At the HISS level, a V_O + H + F complex near the a-Al<sub>2</sub>O<sub>3</sub>/a-InGaZnO<sub>4</sub> interface (0.6 Å into the amorphous Al2O3 from interface 1) (remark: one site in one model; a lower structure may be missing; not checked against measurements) shows a passivation reaction energy (negative if exothermic) exchanging atoms with H2 molecules and F2 molecules (Fermi level at mid-gap of amorphous InGaZnO4) of -5.06 eV and a passivation reaction energy (negative if exothermic) from HF (Fermi level at mid-gap of amorphous InGaZnO4) of -2.02 eV.

At the r2SCAN meta-GGA level, a V_O + H + F complex near the a-HfO<sub>2</sub>/a-In<sub>3</sub>GaZn<sub>2</sub>O<sub>8</sub> interface (0.5 Å into the amorphous In3GaZn2O8 from interface 1) (remark: one site in one model; a lower structure may be missing; not checked against measurements) shows a passivation reaction energy (negative if exothermic) exchanging atoms with H2 molecules and F2 molecules (Fermi level at mid-gap of amorphous In3GaZn2O8) of -5.54 eV and a passivation reaction energy (negative if exothermic) from HF (Fermi level at mid-gap of amorphous In3GaZn2O8) of -2.72 eV.

At the HSE06 hybrid DFT level, an O monovacancy with additional H and F near the interface of amorphous InGaZnO<sub>4</sub> capped with amorphous SiO<sub>2</sub> (model 2) (3.2 Å into the amorphous InGaZnO4 from interface 1) (remark: one site in one model; a nearby site is lower; a lower state of another sort isn't counted; a lower structure may be missing; not checked against measurements) shows a passivation reaction energy (negative if exothermic) exchanging atoms with H2 molecules and F2 molecules (Fermi level at mid-gap of amorphous InGaZnO4) of -5.13 eV and a passivation reaction energy (negative if exothermic) from HF (Fermi level at mid-gap of amorphous InGaZnO4) of -2.23 eV.

At the HISS level, a V_O + H + F complex near the a-Al<sub>2</sub>O<sub>3</sub>/a-InGaZn<sub>4</sub>O<sub>7</sub> interface (0.1 Å into the amorphous Al2O3 from interface 1) (remark: one site in one model; a nearby site is lower; a lower state of another sort isn't counted; a lower structure may be missing; not checked against measurements) shows a passivation reaction energy (negative if exothermic) exchanging atoms with H2 molecules and F2 molecules (Fermi level at mid-gap of amorphous InGaZn4O7) of -6.00 eV and a passivation reaction energy (negative if exothermic) from HF (Fermi level at mid-gap of amorphous InGaZn4O7) of -2.96 eV.